The band of the antisymmetric stretch of H bonded to two Si (one mode per cell) at the reacting site after the step Si2H6(g) → Si2H5* + H* (at the two atoms of one dimer (bare Si and bare Si)) on clean Si0.75Ge0.25(001)-2×1 (cell area 2.4 nm²) was studied in rev-vdW-DF2 (remark: not checked against measurements; the product may have lower forms), where its IR intensity per cell with the field normal to the surface equals 78 km/mol. Within r2SCAN on r2SCAN+rVV10 geometries, reacted hexafluoroacetylacetone (enol) (turned into C5H3F6O2 (with H from the slab, on Si)) on Si$_{0.5}$Ge$_{0.5}$(100)-2×1 with 1 ML of H (one on every dimer atom) (adsorbed at an areal density of 0.82/nm²) (remark: one random arrangement of the alloy; other products may be lower) is found to have a change in vacuum level on adsorption (after minus before) of 0.72 eV. A $\mathrm{Si_{Hf}}$ center in monoclinic ordered Hf$_{0.5}$Zr$_{0.5}$O$_2$ in Pc (polar orthorhombic phase, Hf and Zr in alternate (001) planes, charge +1, spin 1/2, about C1 symmetry, nucleus: O with 1 Hf at 2.04 Å, 1 Zr at 2.14 Å and 1 O at 2.31 Å, with the most spin) was studied in HSE06, where its p-projected spin magnetization within the atom's PAW sphere equals 0.597 electrons. the gas-phase reaction B(OiPr)3 + HF → BF(OiPr)2 + iPrOH was studied in PBE0-D3(BJ), where its absolute wavenumber of the transition state's imaginary normal mode equals 876 1/cm, its transition-state F-H bond length (bond being broken) equals 1.225 Å, its transition-state B-O bond length (bond being broken) equals 1.520 Å, its O-H distance of the forming bond at the TS equals 1.134 Å and its B-F distance of the forming bond at the TS equals 1.805 Å. Within LAK on r2SCAN geometries, a Ga atom (neighbours O at 1.84, 1.86, 1.86 and 1.87 Å; nearest metal Zn at 2.82 Å; 5.17 Å from the defect) at an O vacancy holding one H (charge 0; as H on metal; the missing O was bonded to 3 Ga; nearest metals Ga at 1.7 Å, Ga at 2.2 Å, Ga at 2.4 Å, Ga at 3.1 Å and Zn at 3.5 Å) in amorphous Ga-Zn oxide (Ga:Zn = 5:1) (remark: a learned potential made the glass; this form is never the stable one in HSE06) is found to have a local s spin magnetization inside the PAW sphere of 0.005 electrons, a p-projected spin density integrated over the atomic PAW sphere of 0.004 electrons and a d spin density integrated over the atom's PAW sphere of 0.001 electrons. Within B3LYP-D4/C-PCM with no outer waters, aqueous-phase [Pt(OH)$_3$(H$_2$O)]− (S = 0 state in square-planar geometry) is found to have a maximum harmonic frequency ω$_{max}$ of 3787 1/cm. the reaction Ni(Cp)* → Ni(cyclo[CCHCHCHCH])* + H* on Al/Ni-terminated NiAl(110) precovered with 1.8 Ni(Cp) per nm² (surface cell area 1.64 nm²) was studied in harmonic transition-state theory on rev-vdW-DF2 (remark: this method missed its lab check on clean surfaces' barriers), where its log10 of the forward rate coefficient in s⁻¹ at 200 °C equals -4.5, its log10 of the forward rate coefficient in s⁻¹ at 300 °C equals -1.5, its log10 of the forward rate coefficient in s⁻¹ at 400 °C equals 0.7 and its log10 of the site-normalized backward rate constant in s⁻¹ at unit coverages, 300 °C equals 5.1. the gas-phase reaction ZrMe4 + H2O → ZrMe3(OH) + CH4 was studied in PBE0-D3(BJ), where its absolute wavenumber of the transition state's imaginary normal mode equals 928 1/cm, its transition-state O-H bond length (bond being broken) equals 1.142 Å, its transition-state Zr-C bond length (bond being broken) equals 2.426 Å, its C-H distance of the forming bond at the TS equals 1.497 Å and its Zr-O distance of the forming bond at the TS equals 2.207 Å.